DFT results

At the WC level, B20 CoSi (remark: doubtful: it includes the strain energy of another functional's geometry) shows a formation energy of -0.7 eV/atom. Experiment gives it a formation enthalpy of -100.4 kJ/mol (298 K). At the PBEsol level, a neutral N antisite on the C site in tetragonal ZrNb₂CN₂ (space group I4/mmm, no. 139) (30-atom cell, chemical potentials of the pure elements) shows a formation energy of -1.7 eV.